Computed values

Q: What does r²SCAN+rVV10 give for orthorhombic PBr5 (phosphorus pentabromide) in Pbcm, no. 57?
A: The bulk elastic modulus is 10 GPa.